Simulation summary

- Pt2Co (Cmcm, No. 63): r2SCAN field gradient Vzz (Co) -3.63 ×10²¹ V/m², field gradient's asymmetry (Co) 0.34, quadrupole coupling size (Co) 36.9 MHz, highest NQR line (Co) 7.80 MHz
- Al4GaSb5 (Imm2, No. 44), Al interstitial (Al_i), at the allowed chemical potentials that minimize its formation energy: r2SCAN+rVV10 with HSE06 band edges (remark: further charges may be stable) formation energy with Fermi level at valence band top (charge +2) 1.74 eV, formation energy with Fermi level at valence band top (charge +1) 0.86 eV, formation energy with Fermi level at valence band top (charge 0) 2.44 eV
- InScO3 (P6_3/mmc, No. 194), hole-type charge carriers: HSE06 + SOC highest power factor over relaxation time (300 K) 52 ×10¹⁰ W/(m K² s), highest power factor over relaxation time (600 K) 81 ×10¹⁰ W/(m K² s), highest power factor over relaxation time (900 K) 89 ×10¹⁰ W/(m K² s)
- GaCoTb3S7 (P6_3, No. 173): r2SCAN mean Bader charge (Tb) 1.98 e, mean Bader charge (Co) 0.94 e, mean Bader charge (Ga) 1.32 e, mean Bader charge (S) -1.17 e
- Zn4AuAg3Sr2 (P-4m2, No. 115): r2SCAN quadrupole coupling size (Au) 259 MHz, highest NQR line (Au) 129 MHz
- In2TaTi5 (I4/mmm, No. 139): r2SCAN + SOC magnetic anisotropy constant 0.58 MJ/m³, magnetic anisotropy energy 0.53 meV per magnetic atom
- Fr3BiF7 (Cm): r2SCAN shifted to the HSE06 gap refractive index at 589 nm (nearly perpendicular to the ab plane) 1.59, refractive index at 589 nm (at 8° from a) 1.62
- Cu3AuF8 (P-1), 197Au Mössbauer spectrum: r2SCAN quadrupole splitting (Au) -1.21 mm/s, field gradient Vzz (Au) -10.7 ×10²¹ V/m², field gradient's asymmetry (Au) 0.64